{"compound": "wurtzite zinc monoxide", "space_group": "P63mc, #186", "system": "B substitutional on O, defect charge +3, off-center B resembling an interstitial next to a vacancy, scattering by free carriers excluded, 1e20 defects per cm³", "method": "PBEsol (partly with r2SCAN force constants) + T-matrix and Boltzmann transport", "remark": "the same calculation in r2SCAN missed its lab check on dopants that give free carriers; the defect's scattering is probably a little low; from a small supercell, whose images affect the defect strongly; the force constants are rough", "lattice thermal conductivity at 300 K (perpendicular to c) [W/(m K)]": 18.2, "lattice thermal conductivity at 300 K (along c) [W/(m K)]": 18.6}
{"compound": "reaction Ru(cymene)(chd)* + O* → Ru(cymene)* + cyclo[CH(O)CH2CH2CHCHCH]* on Ru(10-11)", "system": "chd: 1,3-cyclohexadiene, cymene: p-cymene", "method": "harmonic transition-state theory on rev-vdW-DF2", "remark": "this method missed its lab check on barriers; the path may rise further; a much lower path may exist; only an estimate, as no saddle converged", "log10 of the forward rate constant in s⁻¹ (200 °C, per site at unit coverages)": -7.0, "log10 of the forward rate constant in s⁻¹ (300 °C, per site at unit coverages)": -3.4, "log10 of the forward rate constant in s⁻¹ (400 °C, per site at unit coverages)": -0.9, "log10 of the backward rate constant in s⁻¹ (300 °C, per site at unit coverages)": -22.7}
{"compound": "Si vacancy with added 4 H near the interface of HfO2/SiO2 on Si0.75Ge0.25(001) strained to Si", "system": "3.1 Å into the Si0.75Ge0.25 from interface 1, its upper (001) face against SiO2", "method": "HSE", "remark": "one site in one model; the defect moves or rebonds away from this site; not checked against measurements", "passivation reaction energy (negative if exothermic) exchanging atoms with H2 molecules (Fermi level at mid-gap of Si0.75Ge0.25) [eV]": -3.14}
{"compound": "non-crystalline In–Ga–Zn oxide with [In]:[Ga]:[Zn] = 1:2:1", "system": "O atom (neighbours Ga at 1.83 Å (which has 4 O), Zn at 1.97 Å (5 O), In at 2.05 Å (5 O); 3.6 Å from the defect) at an O vacancy (charge 0; the missing O was bonded to 2 Ga and 2 Zn; nearest metals Ga at 1.3 Å, Zn at 1.8 Å, Zn at 2.0 Å, Ga at 2.4 Å and Ga at 3.2 Å), 1 eV smearing, energy calibration from the experimental ZnO peak position", "method": "r2SCAN with a full core hole", "remark": "such values missed their lab check; a learned potential made the glass; includes a lasting rearrangement of the glass", "onset of the O K-edge absorption (where the cross-section reaches 0.25 Mb) [eV]": 532.21, "centroid of the O K-edge absorption (over 528 to 548 eV) [eV]": 538.45, "peak energy of the O K-edge absorption (1st of 4 peaks) [eV]": 533.7, "peak energy of the O K-edge absorption (2nd of 4 peaks) [eV]": 536.8, "peak energy of the O K-edge absorption (3rd of 4 peaks) [eV]": 540.2, "peak energy of the O K-edge absorption (4th of 4 peaks) [eV]": 546.2}
{"compound": "GB diffusion of Co in the Σ5 (210)[001] symmetric tilt GB of fcc Ir", "method": "r²SCAN", "remark": "this method missed its lab check", "activation energy including any defect formation (along [001]) [eV]": 2.52, "activation energy including any defect formation (along [1-20]) [eV]": 3.02, "activation energy in the easiest direction minus the bulk's [eV]": -1.55, "activation energy in the easiest direction minus the bulk's, plus the segregation energy [eV]": -1.76}
{"compound": "fluorinated monoclinic ZrO2(001) surface bearing 7.5 bridging F/nm², after 2.8 O/nm² were each substituted by 2 F", "system": "surface unit cell of 1.07 nm²", "method": "r2SCAN+rVV10", "remark": "a rebuilt layer, which a real surface needn't reach", "shift of the vacuum level from the unmodified surface (against the potential deep in the slab) [eV]": 0.95}
{"compound": "elementary step CCCHCCF2* → CCCHCCF* + F* on the Al/Cu-terminated θ-CuAl2(101) surface", "method": "harmonic transition-state theory on RPBE//rev-vdW-DF2", "remark": "the saddle has no imaginary mode on a rigid slab", "log10 of the forward rate constant in s⁻¹ (200 °C)": 6.8, "log10 of the forward rate constant in s⁻¹ (300 °C)": 7.8, "log10 of the forward rate constant in s⁻¹ (400 °C)": 8.5, "log10 of the backward rate constant in s⁻¹ (300 °C, per site at unit coverages)": -6.3}
{"compound": "HfO2(-111) in its monoclinic phase, terminated by 2.3 terminal and 2.3 bridging OH per square nanometre, with OH then replaced by F at a density of 3.1 per square nanometre", "system": "recoil ejection of F from the surface, one trajectory with 8.337 eV imparted along the outward normal to F lying 1.11 Å below the uppermost atom and held to the surface by 2 F-Hf bonds, 1.31 nm² surface cell at 0 K", "method": "r2SCAN molecular dynamics", "remark": "the fragment may still share charge with the slab where its flight was stopped", "rise of the F (at 59.38 fs) [Å]": 3.53}
{"compound": "the aqueous cleavage of the Hf-O bond of HfF3-OHf(OH)3 (a cluster model of HfO2) by H2O2 (keeping its O-O bond)", "system": "3 further explicit waters, etchant at 1 mol/L, a path on which the metal first binds the new group", "method": "r2SCAN-D4/SMD//B3LYP-D4", "remark": "this method missed its lab check; the change with temperature is unreliable; the metal has fewer neighbors than in many solids, so may react far more easily than its film; the metal may hold too few waters; ωB97M-V's barriers on metals are below measured ones; forms with a further bridge, which can be much lower, were left out", "log10 of the Eyring rate per bond in s⁻¹ (80 °C, 1 mol/L of etchant)": 4.3}
{"compound": "the reaction Hf(CH3O)(MeCp)2(NH2)* → Hf(CH3OH)(MeCp)2(NH)* on Hf/N-terminated HfN(100)", "method": "r2SCAN+rVV10//rev-vdW-DF2", "remark": "the same calculation in rev-vdW-DF2 missed its lab check; the barrier may be far too high, as the path may not begin at the reactant's lowest pose", "activation barrier from the adsorbed reactant [eV]": 3.13}
{"compound": "thermal ALD of CoAl on Al/Co-terminated CoAl(110) from Co(Me-amd)2, then Al(CH3CH(CH2)CH3)3", "system": "doses: 10 Pa for 2 s then 100 Pa for 10 s, with 5 s purges, Me-amd: N,N'-dimethylacetamidinate", "method": "a mean-field microkinetic model on r2SCAN+rVV10//rev-vdW-DF2 (worse than guessing on published processes)", "remark": "this model missed its lab check; the model has no sink for the precursor's carbon, so any that stays limits growth; the precursor may be bound too weakly, as this method favours another spin; the slab's lower magnetic state isn't used; no growth of CoAl, with solid C favoured; that may be false, as this functional puts deposition too far uphill", "net Al growth per cycle (200 °C) [atoms/nm²]": 0.0087}
{"compound": "reaction SiCl* + H* → HCl* + Si* on Ni-terminated δ-Ni2Si(100) (axes b < a < c) precovered with 15.3 Si per nm²", "system": "1.05 nm² surface supercell", "method": "r2SCAN+rVV10//rev-vdW-DF2", "remark": "the same calculation in rev-vdW-DF2 missed its lab check on clean surfaces' barriers; the barrier may be too high, as the path starts above the reactants' lowest state; it binds differently on the clean surface", "energy of the transition state less that on the clean surface, both relative to the gas [eV]": 1.28}